First-principles data

Compound  Symmetry  Theory  Remark  Result
WFe₂B₃  No. 38  PBE  -  magnetic moment 0.51 μB per atom
NaLiGa2Te4  P-421m  PET-MAD-S 1.6 (machine-learned potential)  doubtful: it relaxed to a cell whose proportions differ from the given one's by over 8%  transverse speed of sound in a polycrystal 1.240 km/s; elastic Debye temperature 130.8 K